Computed values

gaseous (SiH2O)3, name: cyclotrisiloxane by binary-encounter-Bethe (BEB) theory on Hartree-Fock orbitals with an ωB97M-V threshold (remark: not checked against measurements) => electron-impact total ionization cross section (TICS) at 12 eV 0.136 Å², electron-impact total ionization cross section (TICS) at 15 eV 0.872 Å², electron-impact total ionization cross section (TICS) at 20 eV 3.52 Å², electron-impact total ionization cross section (TICS) at 30 eV 8.07 Å², electron-impact total ionization cross section (TICS) at 50 eV 12.0 Å², electron-impact total ionization cross section (TICS) at 70 eV 13.0 Å²
Cl on O's site in amorphous InGaZnO4 of low density (5.24 g/cm³), at an O site originally bonded to Ga at 1.86 Å, Ga at 1.90 Å, Zn at 2.03 Å, Zn at 2.27 Å by HISS (remark: a learned potential made the glass; not checked against measurements; one site in one model) => V_O filling energy per ½Cl$_{2}$ (charge 0 vacant, +1 occupied, ε$_{F}$ at the CBM, negative if energy is released) -2.06 eV, V_O filling energy per ½Cl$_{2}$ (charge +2 vacant, +1 occupied, ε$_{F}$ at the CBM, negative if energy is released) -2.11 eV
Al(Me-amd)(CH3) adsorbed on Co(0001), Me-amd: N,N'-dimethylacetamidinate by rev-vdW-DF2 (remark: this method missed its lab check) => energy of formation from Al(s), CH$_{4}$(g), NH$_{3}$(g) and H$_{2}$(g) 2.32 eV
hydroxylated tetragonal SrTiO3(001), SrO-ended, with 3.3 OH that bridge two Sr and 3.3 lattice OH per nm², surface O atom (bonded to 2 Ti and 4 Sr; 3.3 Å below the surface's top heavy atom; one of 12 alike) by r²SCAN+rVV10 (remark: the real surface's full reconstruction is left out; the surface is metastable, as it has a lower form) => O-Ti bond length (min) 1.94 Å, distance from O to its farthest bonded Ti neighbor 2.02 Å, O-Sr bond length (min) 2.53 Å, distance from O to its farthest bonded Sr neighbor 2.94 Å
the gas-phase reaction Al(N(CH3)2)3 → Al(CH3NCH2)(N(CH3)2)2 + H by optB88-vdW//PBE0-D3(BJ) (remark: not checked against measurements) => molar reaction enthalpy at 298 K 365.4 kJ/mol
gas-phase dissociative electron attachment e⁻ + BMe(OEt) → B(OEt) + CH3⁻ by ωB97M-V//ωB97X-D3(BJ) (remark: not checked against measurements) => thermochemical threshold E$_{th}$(0 K) 2.22 eV
hydroxylated m-ZrO$_{2}$($\bar{1}$11) with 4.5 bridging OH/nm², reaction O-[C4H12NSi]* + Zr(NMe2)4 → O-Zr(NMe2)3* + [C4H12NSi]NMe2* (Zr(NMe2)4 = tetrakis(dimethylamido)zirconium) at a full inhibitor layer of bis(dimethylamino)dimethylsilane (bound by SiMe2(NMe2)2 + H* → SiC4H12N* + C2H7N; 2.3 per nm²), less one molecule per cell,, simulation cell cross-section 1.33 nm² by ωB97M-V//r²SCAN+rVV10 (remark: not checked against measurements; an unconfirmed saddle) => apparent barrier (transition state vs. separated reactants) 1.70 eV, transition-state energy relative to the adsorbed state 4.06 eV
the gas-phase dissociative ionization e⁻ + Sn(tBu)(NMe2)3 → Sn(tBu)(NMe2)2⁺ + NMe2 + 2 e⁻ by r²SCAN-D4//ωB97X-D3(BJ) (remark: not checked against measurements) => thermochemical threshold E$_{th}$(0 K) 8.08 eV